Computed values

(101) surface of α-cristobalite SiO2 with a single-silanol density of 4.9 nm⁻², etch step (*CH2)(*O)2SiF + H2O(g) → (*CH2)(*O)SiF(OH) + *OH (H2O breaking the Si-O back bond; CH2 in place of one of the site's O neighbours), 1.63 nm² cell
functional: transition-state theory on r2SCAN+rVV10
remark: this method missed its lab check on barriers; a higher saddle may lie on the way
log10 of the rate of crossing the barrier in s⁻¹ (from the gas at 1 Torr, per free site, 25 °C): -16.4
log10 of the rate of crossing the barrier in s⁻¹ (from the gas at 1 Torr, per free site, 250 °C): -8.7
log10 of the rate of crossing the barrier in s⁻¹ (from the gas at 1 Torr, per free site, 600 °C): -4.5
log10 of the rate constant of crossing the barrier in s⁻¹ (from the adsorbed state, 25 °C): -16.3
log10 of the rate constant of crossing the barrier in s⁻¹ (from the adsorbed state, 250 °C): -4.4
log10 of the rate constant of crossing the barrier in s⁻¹ (from the adsorbed state, 600 °C): 1.8

Si30C10O55H30 supercell representing OSG (SiCOH) with 1 terminal methyl per 3 Si, reaction Si-CH3 + H2O → Si-OH + CH4 of one molecule with one Si-CH3 bond, lowest found in a search over such bonds
functional: r2SCAN on r2SCAN+rVV10 geometries
remark: the same calculation in r2SCAN+rVV10 missed its lab check on reaction energies; the glass is a bond-switching model
reaction energy (from the free gas and the empty glass, with the by-product removed to the gas, negative if favourable): -1.52 eV

amorphous Si3N4 with 4.3 NH2 and 4.3 NH per nm², reaction N-H* + SiH(NMe2)3 → N-SiH(NMe2)2* + HNMe2 (SiH(NMe2)3 = tris(dimethylamino)silane), 1.16 nm² cell, gas at 10 Pa
functional: transition-state theory on optB88-vdW//r2SCAN+rVV10
remark: r2SCAN+rVV10 missed its lab check on sticking probabilities; its edge-sharing tetrahedra may be unusually reactive; one patch of a glass that a learned potential made; the adsorbed and transition states count from slightly different forms of the surface; the slab has a lower form
Arrhenius activation energy of the reaction from the adsorbed state (250 °C): 1.21 eV
log10 of the rate constant of the reaction from the adsorbed state in s⁻¹ (250 °C): -0.1

gaseous InC9H23N2O in the saturated vapor over solid In2(C7H17N2O)2(Me)4 (C7H17N2O has SMILES CN(C)CC([O-])CN(C)C), molecular crystal, space group P-1, 1 formula unit per primitive cell, an ordered model of a disordered crystal
functional: PBE0-D4//rev-vdW-DF2
remark: the same calculation in rev-vdW-DF2 missed its lab check on differences between like compounds; melting and decomposition are ignored; this method overstates metal-organics' vapor pressures, on average over tenfold; a very soft mode may overstate the entropy and pressure
mole fraction (at the temperature where the vapor pressure is 1 Torr): 0.00028

pristine (010) facet of β-phase Ga2O3, O atom (in ClMoO2; bonded to Mo, and to Ga of the surface) of the adsorbed product of the step MoO2Cl2 → MoO2Cl* + Cl*, coverage 0.73 per nm²
functional: PBEsol ΔSCF on r2SCAN+rVV10 geometries
remark: not checked against measurements; the surface is metastable, as it has a lower form; the product may have lower forms
core-level O 1s binding-energy shift (relative to O bonded to Mo in gaseous MoO2Cl2): -1.48 eV

HfCp(NMe2)3 adsorbed on Si(100)-(2×1), with one Cl on each dimer atom, coverage 0.85 per nm², intact
functional: r2SCAN+rVV10
remark: the gap nearly closes, so it's sensitive to the cell and method
deformation energy of the surface: 0.01 eV
deformation energy of the adsorbate: 0.03 eV
interaction energy of the deformed adsorbate and surface: -0.63 eV
nonlocal dispersion term of the adsorption energy: -0.49 eV

interstitial H in amorphous In-Ga-Zn oxide (In:Ga:Zn = 2:2:1), mean over samples
functional: DFT (r2SCAN)
remark: a learned potential made the glass; not checked against measurements; the RPA puts such levels lower in energy
transition level below conduction band (+1/-1, between each charge's most stable site, counting only the hydride at -1): -0.98 eV

zinc-blende GaAs (F-43m), Sb on Ga's site, neutral
functional: DFT (r2SCAN)
remark: rough, as its electronic state depends on the k-points
distance from Sb to As (the nearest As): 2.71 Å
stretching force constant between Sb and As (the nearest As): 5.8 eV/Å²
distance from Sb to As (the 2nd to 4th nearest As): 2.75 Å
stretching force constant between Sb and As (the 2nd to 4th nearest As): 4.2 eV/Å²

the reaction HN(CH3)2* → CH3NHCH2* + H* on Co(0001)
functional: optB88-vdW//rev-vdW-DF2
remark: the same calculation in rev-vdW-DF2 missed its lab check
activation barrier from the adsorbed reactant: 0.96 eV
energy of the transition state relative to the gas-phase reactant: -0.19 eV

a free-standing (111) film of 6 cation layers cut from polar orthorhombic (Pca21) HfO2, polar axis c, bare
functional: r2SCAN+rVV10
remark: not checked against measurements
energy of the crystal that it was cut from relative to the bulk monoclinic (P21/c) phase: 44.8 meV per cation
vacuum level at the polarization's positive face minus that at its negative face: -2.71 eV

isolated neutral Cu–Ge atom pair, lowest electronic state found, positive if the Ge end is positive
functional: scalar-relativistic r2SCAN
dipole moment (1.2 Å apart): 0.11 D
dipole moment (1.3 Å apart): -0.23 D
dipole moment (1.4 Å apart): -0.56 D
dipole moment (1.5 Å apart): -0.46 D
dipole moment (1.6 Å apart): -0.69 D
dipole moment (1.8 Å apart): -0.97 D

rutile F2Mg (P42/mnm, #136), Mg-site Sc
functional: DD-RSH-CAM
remark: less sure for a partly filled d or f shell; the host's gap may be too wide; this method missed its lab check
transition level above valence band (+1/0): 10.96 eV
transition level below conduction band (+1/0): 3.24 eV